Calculated properties

Within HSE06, the Ta<sub>8</sub>Nb<sub>3</sub> (110) surface [No. 12] (13.3 Å thick layer) is found to have a calculated E<sub>g</sub> of 0.00 eV. Within r2SCAN+rVV10, the V<sub>2</sub>Fe<sub>3</sub>Si (10-10) surface [No. 194] (8.0 Å thick layer) (remark: doubtful) is found to have a calculated E<sub>g</sub> of 0.00 eV. the wurtzite-stannite Li<sub>2</sub>CdGeS<sub>4</sub> (010) surface (13.6 Å thick layer) was studied in HSEsol, where its calculated E<sub>g</sub> equals 3.55 eV. As measured, bulk Li2CdGeS4 (Pmn21) has an optical gap of 3.1 eV (diffuse-reflectance spectroscopy). Ga<sub>3</sub>N<sub>2</sub>P [No. 156] was studied in LDA, where its calculated E<sub>g</sub> equals 0.00 eV. Within HSE06, the Ti<sub>5</sub>V<sub>7</sub> (10-10) surface [No. 164] (12.9 Å thick layer) is found to have a calculated E<sub>g</sub> of 0.00 eV. Within HSEsol, the (10-11) surface of La2CuAl6Si4 [R-3m] (10.8 Å film) is found to have a calculated E<sub>g</sub> of 0.00 eV. Within r2SCAN+rVV10, the TiNbMnRu (110) surface [No. 216] (6.5 Å thick layer) (remark: doubtful) is found to have a calculated E<sub>g</sub> of 0.00 eV. Within HSEsol, Zr<sub>3</sub>Ti<sub>3</sub>FeSe<sub>2</sub> [No. 157] is found to have a calculated E<sub>g</sub> of 0.00 eV. Within HSE06, the Ba<sub>3</sub>SiCl<sub>2</sub> (100) surface [No. 71] (4.7 Å thick layer) is found to have a calculated E<sub>g</sub> of 0.53 eV. Within HSE06, the (110) surface of ScZrRuFe [F-43m] (11.1 Å film) is found to have a calculated E<sub>g</sub> of 0.00 eV. Within HSE06, the marcasite-type OsTe<sub>2</sub> (100) surface (15.8 Å thick layer) is found to have a calculated E<sub>g</sub> of 0.00 eV. Within r2SCAN, the (11-20) surface of ZnAlSbTe [R3m] (8.7 Å film) is found to have a calculated E<sub>g</sub> of 1.57 eV. A (10-10) film of TiCoGe (about 10 Å thick (on the ordered crystal's own axes)) was studied in SOGGA, where its calculated E<sub>g</sub> equals 0.00 eV. Within LDA, Pb3O4 [Pbam] is found to have a calculated E<sub>g</sub> of 1.15 eV. As measured, Pb3O4 (red lead, P42/mbc) has a band gap of 2.14 eV. Within r2SCAN+rVV10, HfSn2PtSe8 [Cm] is found to have a calculated E<sub>g</sub> of 0.73 eV. Within HSE06, the NaBaAgSnSe<sub>4</sub> (100) surface [No. 82] (7.4 Å thick layer) is found to have a calculated E<sub>g</sub> of 2.58 eV. Within r2SCAN+D3(BJ), ordered MoReS<sub>2.5</sub>Te<sub>0.5</sub>Se [No. 6] is found to have a calculated E<sub>g</sub> of 0.00 eV. Within r2SCAN, the RuCo<sub>3</sub>Ni<sub>3</sub> (11-20) surface [No. 160] (6.3 Å thick layer) is found to have a calculated E<sub>g</sub> of 0.00 eV. Within HSE06, La<sub>6</sub>PSb<sub>5</sub> [No. 12] is found to have a calculated E<sub>g</sub> of 0.00 eV. Sc<sub>5</sub>ZrRh<sub>6</sub> [No. 65] was studied in PBEsol, where its calculated E<sub>g</sub> equals 0.00 eV. The (110) surface of PdAu8 [I4/mmm] (18.2 Å film) was studied in HSE06, where its calculated E<sub>g</sub> equals 0.00 eV. Within MS2, SrCaPd2O6 [Amm2] is found to have a calculated E<sub>g</sub> of 1.21 eV. Within HSE06, Cs<sub>2</sub>GeBr<sub>5</sub>I [No. 107] is found to have a calculated E<sub>g</sub> of 1.67 eV. Within PBEsol, a (100) thin film of SrAu<sub>4</sub>ZnIn (approximately 7 Å thick, with Cu on the outermost Au sites) is found to have a calculated E<sub>g</sub> of 0.00 eV. Sc<sub>3</sub>HfO [No. 8] was studied in r2SCAN, where its calculated E<sub>g</sub> equals 0.00 eV. Rb7KH2Cl2Br4 [Cm] was studied in r2SCAN, where its calculated E<sub>g</sub> equals 4.05 eV. CuAl2-type CuIn<sub>2</sub> was studied in HSE06, where its calculated E<sub>g</sub> equals 0.00 eV. Within LDA, the Ba<sub>4</sub>SbBr<sub>5</sub> (110) surface [No. 12] (14.2 Å thick layer) is found to have a calculated E<sub>g</sub> of 1.26 eV. ScGaAl8N10 [C2/m] was studied in HSE06, where its calculated E<sub>g</sub> equals 4.66 eV. the Zr<sub>6</sub>PdSe<sub>2</sub> (10-10) surface [No. 189] (6.4 Å thick layer) was studied in HSE06, where its calculated E<sub>g</sub> equals 0.00 eV. FrLi<sub>2</sub>AgS<sub>2</sub> [No. 12] was studied in PBE0, where its calculated E<sub>g</sub> equals 4.10 eV. RbNpCuS<sub>3</sub> [No. 63] was studied in PBEsol+SOC, where its calculated E<sub>g</sub> equals 0.00 eV.